DFT results

reconstruction of clean monoclinic HfO₂(001) in which S was then put in place of O at 0.9 per nm², recoil ejection of S from the surface, outward normal impulse on an outermost sulfur atom bound to the surface via 3 hafnium neighbors, recoil energy 8.566 eV, one trajectory in a 1.06 nm² simulation cell at 0 K by r2SCAN molecular dynamics -> rise of the S (at 93.75 fs) 3.54 Å
a-GaZnO (Ga:Zn = 1:1), Zn atom (bonded to 3 O; 3.96 Å from the defect) at an O vacancy (charge +2; the missing O was bonded to 2 Ga and 1 Zn; nearest metals Ga at 2.7 Å, Ga at 3.2 Å, Ga at 3.3 Å, Zn at 3.4 Å and Ga at 3.5 Å) by HSE06 on r2SCAN geometries (remark: such values missed their lab check; a learned potential made the glass; includes a lasting rearrangement of the glass) -> quadrupole coupling C_Q of ⁶⁷Zn 49.3 MHz
clean Cu(111), O atom (in C3NiO3; bonded to C; one of 3 alike) of the adsorbed product of the step Ni(CO)4 → Ni(CO)3* + CO*, adsorption density 1.14 nm⁻² by r2SCAN ΔSCF on r2SCAN+rVV10 geometries (remark: its lab check passed, but had no case like this; the product may have lower forms) -> core-level O 1s binding energy (from the Fermi level, calibrated to one measured line) 532.43 eV
the aqueous cleavage of the Si-P bond of SiH2(OH)-PH2 (a cluster model of phosphorus-doped silicon) by OH⁻ with N(CH3)4⁺, 3 further explicit waters, etchant at 1 mol/L, its parts already together, associative path by LC-ωPBE-D3(BJ)/SMD//B3LYP-D4 (remark: this method missed its lab check; in ωB97M-V/SMD it lies below a neighboring minimum, so is no barrier from that side) -> Gibbs energy of the second transition state relative to the separated reactants (Si-P breaks, 25 °C) 8.1 kJ/mol